DFT results

With DFT-PBE, we obtain for CsCl-type RbCl (-1% equibiaxial strain in (110)) an E(ε) − E(0) of 0.657 meV per atom and an average in-plane stress (σxx + σyy)/2 (tensile > 0) of -0.336 GPa.
Calculations on ordered Ga0.5Al0.5N (space group Cm, monoclinic) (Cm-type order, 56% pairs of dissimilar atoms) with DFT-HSE06 yield a theoretical bandgap energy of 4.13 eV.
Calculations on PtPdSe2S2 (space group P2_1/c, monoclinic) (+1.6% equibiaxial strain in (001)) with DFT-PBEsol yield a volume of 21.5 Å3/atom.
Calculations on LiTi3S6 (space group P-3m1, trigonal) (+3% equibiaxial strain in (0001)) with vdW-DF-cx yield a DOS within ~0.2 eV of EF of 0.446 states/eV per atom.